{"formula": "ordered NiGe0.125Si0.875", "sg": "Pm", "case": "(100) biaxial strain, ε = -1.5%", "xc": "r2SCAN", "volume [Å³/atom]": 11.9}
{"formula": "WC-type niobium mononitride", "xc": "revPBE", "density of states within about 0.2 eV of the Fermi level [states/eV per atom]": 0.112, "energy relative to the wurtzite structure [meV/atom]": -375.8}
{"formula": "C9 Si3 Sn4", "sg": "P3m1", "case": "8 GPa", "xc": "rVV10", "lattice constant a [Å]": 2.935, "lattice constant c [Å]": 26.42, "density [g/cm³]": 5.622, "mean distance to the nearest neighbour [Å]": 1.860, "shortest distance from C to its first shell of neighbours [Å]": 1.537, "longest distance from C to its first shell of neighbours [Å]": 2.188}
{"formula": "O4 P4 Se1 Te1", "sg": "C2/m", "xc": "PBE+D3(BJ)", "formation energy [eV/atom]": -0.58}